## clean Mo(110), surface Mo atom (bonded to 10 Mo, and to Ti of the adsorbate; level with the adsorbate-free surface's top heavy atom; one of 2 alike) beside the adsorbed product of the step Ti(NMe2)4 → Ti(NMe2)3* + NMe2*, coverage 0.89 per nm²
RPBE ΔSCF on r2SCAN+rVV10 geometries results
remark: its lab check passed, but had no case like this; the product may have lower forms
Mo 3d5/2 BE (vs. E_F, one-point calibration to experiment): 227.57 eV
ΔBE(Mo 3d5/2) vs. the substrate peak: -0.33 eV